Calculated properties

## K₂Pb₂Te₂S (C2/m)
r2SCAN shifted to the HSE06 gap + spin-orbit coupling results
calculated blueshift of the absorption onset from the bandgap: 0.35 eV
direct optical absorption onset E_onset at 10 μm⁻¹: 1.73 eV
direct optical absorption coefficient α at λ = 589 nm: 15 per μm
photovoltaic efficiency limit of a 0.5 μm film from direct optical transitions: 19.3 %

## Be₃P₂ (P4₂/nmc)
r2SCAN shifted to the HSE06 gap results
calculated blueshift of the absorption onset from the bandgap: 1.16 eV
direct optical absorption onset E_onset at 10 μm⁻¹: 3.05 eV
direct optical absorption coefficient α at λ = 589 nm: 0.13 per μm
photovoltaic efficiency limit of a 0.5 μm film from direct optical transitions: 7.2 %

## chalcopyrite InAlAs₂
r2SCAN+rVV10 shifted to the HSE06 gap results
calculated blueshift of the absorption onset from the bandgap: 0.06 eV
direct optical absorption onset E_onset at 10 μm⁻¹: 2.82 eV
direct optical absorption coefficient α at λ = 589 nm: 3.6 per μm
photovoltaic efficiency limit of a 0.5 μm film from direct optical transitions: 26.9 %

## KAg₃Te₂ (C2/m)
r2SCAN+rVV10 shifted to the HSE06 gap results
calculated blueshift of the absorption onset from the bandgap: 0.32 eV
direct optical absorption onset E_onset at 10 μm⁻¹: 1.87 eV
direct optical absorption coefficient α at λ = 589 nm: 15 per μm
photovoltaic efficiency limit of a 0.5 μm film from direct optical transitions: 22.7 %

## Ca₂YRuO₆ (P2₁/c)
r2SCAN shifted to the HSE06 gap results
calculated blueshift of the absorption onset from the bandgap: 0.45 eV
direct optical absorption onset E_onset at 10 μm⁻¹: 3.12 eV
direct optical absorption coefficient α at λ = 589 nm: 0.00 per μm
photovoltaic efficiency limit of a 0.5 μm film from direct optical transitions: 5.4 %

## Rb₂Y₂SnS₆ (C2/m)
r2SCAN+rVV10 shifted to the HSE06 gap results
calculated blueshift of the absorption onset from the bandgap: 0.32 eV
direct optical absorption onset E_onset at 10 μm⁻¹: 2.95 eV
direct optical absorption coefficient α at λ = 589 nm: 0.00 per μm
photovoltaic efficiency limit of a 0.5 μm film from direct optical transitions: 7.2 %

## Rb₂CeCuCl₈ (P-1)
r2SCAN+rVV10 shifted to the HSE06 gap results
calculated blueshift of the absorption onset from the bandgap: 0.12 eV
direct optical absorption onset E_onset at 10 μm⁻¹: 2.70 eV
direct optical absorption coefficient α at λ = 589 nm: 0.00 per μm
photovoltaic efficiency limit of a 0.5 μm film from direct optical transitions: 9.8 %

## Cs2TiSe3 (Cmcm)
r2SCAN+rVV10 shifted to the HSE06 gap results
calculated blueshift of the absorption onset from the bandgap: 0.00 eV
direct optical absorption onset E_onset at 10 μm⁻¹: 1.82 eV
photovoltaic efficiency limit of a 0.5 μm film from direct optical transitions: 27.8 %

## Sr₃BiP (Pnma)
r2SCAN+rVV10 shifted to the HSE06 gap results
calculated blueshift of the absorption onset from the bandgap: 0.12 eV
direct optical absorption onset E_onset at 10 μm⁻¹: 2.12 eV
direct optical absorption coefficient α at λ = 589 nm: 9.7 per μm
photovoltaic efficiency limit of a 0.5 μm film from direct optical transitions: 29.4 %

## C₁₂H₂₀CoN₆O₈S₂ (C2/m)
r2SCAN+rVV10 shifted to the HSE06 gap results
calculated blueshift of the absorption onset from the bandgap: 0.98 eV
direct optical absorption onset E_onset at 10 μm⁻¹: 4.34 eV
direct optical absorption coefficient α at λ = 589 nm: 0.00 per μm
photovoltaic efficiency limit of a 0.5 μm film from direct optical transitions: 2.1 %

## MnCl2F (C2/m)
r2SCAN+U shifted to the HSE06 gap results
calculated blueshift of the absorption onset from the bandgap: 0.77 eV
direct optical absorption onset E_onset at 10 μm⁻¹: 2.16 eV
photovoltaic efficiency limit of a 0.5 μm film from direct optical transitions: 12.0 %

## KMgPdCl₆ (C2)
r2SCAN+rVV10 shifted to the HSE06 gap results
calculated blueshift of the absorption onset from the bandgap: 0.05 eV
direct optical absorption onset E_onset at 10 μm⁻¹: 3.06 eV
direct optical absorption coefficient α at λ = 589 nm: 0.25 per μm
photovoltaic efficiency limit of a 0.5 μm film from direct optical transitions: 11.0 %

## LuGeTe₃ (P-31m)
r2SCAN+rVV10 shifted to the HSE06 gap results
calculated blueshift of the absorption onset from the bandgap: 0.40 eV
direct optical absorption onset E_onset at 10 μm⁻¹: 2.25 eV
direct optical absorption coefficient α at λ = 589 nm: 7.1 per μm
photovoltaic efficiency limit of a 0.5 μm film from direct optical transitions: 20.5 %

## SrTeSe₂ (Pmn2₁)
r2SCAN+rVV10 shifted to the HSE06 gap results
calculated blueshift of the absorption onset from the bandgap: 0.37 eV
direct optical absorption onset E_onset at 10 μm⁻¹: 2.05 eV
direct optical absorption coefficient α at λ = 589 nm: 14 per μm
photovoltaic efficiency limit of a 0.5 μm film from direct optical transitions: 20.7 %

## PmAcS₃ (Pnma)
r2SCAN+rVV10 shifted to the HSE06 gap results
remark: 4f levels left out
calculated blueshift of the absorption onset from the bandgap: 0.84 eV
direct optical absorption onset E_onset at 10 μm⁻¹: 3.32 eV
direct optical absorption coefficient α at λ = 589 nm: 0.010 per μm
photovoltaic efficiency limit of a 0.5 μm film from direct optical transitions: 8.6 %

## KHfSe2F (P21/m)
r2SCAN+rVV10 shifted to the HSE06 gap results
calculated blueshift of the absorption onset from the bandgap: 0.38 eV
direct optical absorption onset E_onset at 10 μm⁻¹: 2.53 eV
direct optical absorption coefficient α at λ = 589 nm: 0.00 per μm
photovoltaic efficiency limit of a 0.5 μm film from direct optical transitions: 11.3 %

## Cs₃Na₂CuAs₂ (P6₃/mmc)
r2SCAN+rVV10 shifted to the HSE06 gap results
calculated blueshift of the absorption onset from the bandgap: 0.61 eV
direct optical absorption onset E_onset at 10 μm⁻¹: 1.97 eV
direct optical absorption coefficient α at λ = 589 nm: 19 per μm
photovoltaic efficiency limit of a 0.5 μm film from direct optical transitions: 19.5 %

## Zr₃SeCl₇ (P3m1)
r2SCAN+rVV10 shifted to the HSE06 gap results
calculated blueshift of the absorption onset from the bandgap: 0.11 eV
direct optical absorption onset E_onset at 10 μm⁻¹: 1.68 eV
direct optical absorption coefficient α at λ = 589 nm: 7.5 per μm
photovoltaic efficiency limit of a 0.5 μm film from direct optical transitions: 25.5 %

## NbW₃(PO₄)₆ (P1)
r2SCAN+U shifted to the HSE06 gap results
calculated blueshift of the absorption onset from the bandgap: 0.11 eV
direct optical absorption onset E_onset at 10 μm⁻¹: 3.76 eV
direct optical absorption coefficient α at λ = 589 nm: 1.8 per μm
photovoltaic efficiency limit of a 0.5 μm film from direct optical transitions: 8.9 %

## RbTeSe (C2)
r2SCAN+rVV10 shifted to the HSE06 gap results
calculated blueshift of the absorption onset from the bandgap: 0.06 eV
direct optical absorption onset E_onset at 10 μm⁻¹: 1.87 eV
direct optical absorption coefficient α at λ = 589 nm: 18 per μm
photovoltaic efficiency limit of a 0.5 μm film from direct optical transitions: 30.5 %

## Na₃LiCe₃S₈ (R-3m)
r2SCAN shifted to the HSE06 gap results
calculated blueshift of the absorption onset from the bandgap: 0.13 eV
direct optical absorption onset E_onset at 10 μm⁻¹: 2.39 eV
direct optical absorption coefficient α at λ = 589 nm: 7.7 per μm
photovoltaic efficiency limit of a 0.5 μm film from direct optical transitions: 23.5 %

## BiMgPuO₆ (P-31c)
r2SCAN shifted to the HSE06 gap results
calculated blueshift of the absorption onset from the bandgap: 0.23 eV
direct optical absorption onset E_onset at 10 μm⁻¹: 2.43 eV
direct optical absorption coefficient α at λ = 589 nm: 0.00 per μm
photovoltaic efficiency limit of a 0.5 μm film from direct optical transitions: 14.0 %

## CdAs2 (P41212)
r2SCAN+rVV10 shifted to the HSE06 gap results
calculated blueshift of the absorption onset from the bandgap: 0.14 eV
direct optical absorption onset E_onset at 10 μm⁻¹: 2.04 eV
direct optical absorption coefficient α at λ = 589 nm: 15 per μm
photovoltaic efficiency limit of a 0.5 μm film from direct optical transitions: 26.6 %

## Li₂Sc₂NiPdPb₂ (P-4m2)
r2SCAN shifted to the HSE06 gap results
calculated blueshift of the absorption onset from the bandgap: 0.52 eV
direct optical absorption onset E_onset at 10 μm⁻¹: 1.05 eV
direct optical absorption coefficient α at λ = 589 nm: 53 per μm
photovoltaic efficiency limit of a 0.5 μm film from direct optical transitions: 4.8 %

## Cs₂Bi₂PaTe₆ (C2/m)
r2SCAN+rVV10 shifted to the HSE06 gap results
calculated blueshift of the absorption onset from the bandgap: 1.16 eV
direct optical absorption onset E_onset at 10 μm⁻¹: 3.61 eV
direct optical absorption coefficient α at λ = 589 nm: 0.00 per μm
photovoltaic efficiency limit of a 0.5 μm film from direct optical transitions: 4.8 %

## Pb₅SeS₄ (I4/mmm)
r2SCAN+rVV10 shifted to the HSE06 gap results
calculated blueshift of the absorption onset from the bandgap: 0.21 eV
direct optical absorption onset E_onset at 10 μm⁻¹: 1.92 eV
direct optical absorption coefficient α at λ = 589 nm: 14 per μm
photovoltaic efficiency limit of a 0.5 μm film from direct optical transitions: 21.2 %

## U2I6Br (P1)
r2SCAN+U shifted to the HSE06 gap results
calculated blueshift of the absorption onset from the bandgap: 0.05 eV
direct optical absorption onset E_onset at 10 μm⁻¹: 0.82 eV
direct optical absorption coefficient α at λ = 589 nm: 2.3 per μm
photovoltaic efficiency limit of a 0.5 μm film from direct optical transitions: 13.3 %

## FrLiTe (P4/nmm)
r2SCAN+rVV10 shifted to the HSE06 gap results
calculated blueshift of the absorption onset from the bandgap: 0.13 eV
direct optical absorption onset E_onset at 10 μm⁻¹: 3.42 eV
direct optical absorption coefficient α at λ = 589 nm: 0.00 per μm
photovoltaic efficiency limit of a 0.5 μm film from direct optical transitions: 7.0 %

## CdI (P-3m1)
r2SCAN+rVV10 shifted to the HSE06 gap results
calculated blueshift of the absorption onset from the bandgap: 0.08 eV
direct optical absorption onset E_onset at 10 μm⁻¹: 3.37 eV
direct optical absorption coefficient α at λ = 589 nm: 0.00 per μm
photovoltaic efficiency limit of a 0.5 μm film from direct optical transitions: 9.3 %

## Mg₂RuO₄ (P4₁22)
r2SCAN shifted to the HSE06 gap results
calculated blueshift of the absorption onset from the bandgap: 0.02 eV
direct optical absorption onset E_onset at 10 μm⁻¹: 1.18 eV
direct optical absorption coefficient α at λ = 589 nm: 3.6 per μm
photovoltaic efficiency limit of a 0.5 μm film from direct optical transitions: 32.0 %

## WSe₂ (P6₃mc)
r2SCAN+rVV10 shifted to the HSE06 gap results
calculated blueshift of the absorption onset from the bandgap: 0.41 eV
direct optical absorption onset E_onset at 10 μm⁻¹: 2.04 eV
direct optical absorption coefficient α at λ = 589 nm: 13 per μm
photovoltaic efficiency limit of a 0.5 μm film from direct optical transitions: 17.3 %

## CuFeCl₅ (P-1)
r2SCAN+U+rVV10 shifted to the HSE06 gap results
calculated blueshift of the absorption onset from the bandgap: 0.05 eV
direct optical absorption onset E_onset at 10 μm⁻¹: 2.73 eV
direct optical absorption coefficient α at λ = 589 nm: 0.00 per μm
photovoltaic efficiency limit of a 0.5 μm film from direct optical transitions: 11.1 %